Calculated properties

- In5PAs4 (space group R3m): PET-MAD-S 1.6 (machine-learned potential) C44 21.57 GPa, Poisson's ratio (Hill) 0.311, empirical-model Hv 3.729 GPa, polycrystalline longitudinal sound velocity 4.089 km s⁻¹, transverse elastic wave velocity in the polycrystal 2.139 km s⁻¹, θ_D from elastic constants 235.1 K